[PBE0-D3(BJ)/SMD//B3LYP-D4 with no outer waters and a literature proton hydration energy] the aqueous equilibrium C6H6O7²⁻ ⇌ C6H5O7³⁻ + H⁺, ligand, in any protonation state: citrate (remark: the same calculation in ωB97M-V/SMD missed its lab check; the method's mean absolute error on like measurements is 3.8 log units): −log₁₀ Ka (T = 25 °C) = 15.2